Calculated properties

With transition-state theory on optB88-vdW//r²SCAN+rVV10, we obtain for the reaction SiH(NMe2)3 → SiH(NMe2)2* + NMe2* (SiH(NMe2)3 = tris(dimethylamino)silane) on clean W(110) (1.13 nm² surface unit cell, gas-phase pressure of 10 Pa) (remark: r2SCAN+rVV10 missed its lab check on sticking probabilities; with estimated vibrations) a base-10 logarithm of the unimolecular rate constant from the adsorbed state in s⁻¹ at 250 °C of 11.3.